TaSrF₇ (P2₁/m) by r2SCAN meta-GGA → 1D u_rms(Sr) at 0 K 0.042 angstrom, 1D u_rms(Ta) at 0 K 0.030 angstrom, 1D u_rms(F) at 0 K 0.065 angstrom
CrAsSe (P2₁3) by r2SCAN meta-GGA → 1D u_rms(Cr) at 0 K 0.041 angstrom, 1D u_rms(As) at 0 K 0.039 angstrom, 1D u_rms(Se) at 0 K 0.038 angstrom
ScFe₂BiO₆ (R3) by r²SCAN+U → 1D u_rms(Bi) at 0 K 0.032 angstrom, 1D u_rms(Fe) at 0 K 0.039 angstrom, 1D u_rms(Sc) at 0 K 0.042 angstrom, 1D u_rms(O) at 0 K 0.056 angstrom
alpha-NaFeO2-type HfSrN₂ by r2SCAN meta-GGA → 1D u_rms(Sr) at 0 K 0.037 angstrom, 1D u_rms(Hf) at 0 K 0.030 angstrom, 1D u_rms(N) at 0 K 0.055 angstrom